DFT-HSE06 predicts that the neutral point defect V_Ga in ordered Ga₀.₅Al₀.₅P (space group Pmn2₁) (32-atom cell) (remark: doubtful) has a net spin moment of the cell of 3 μB.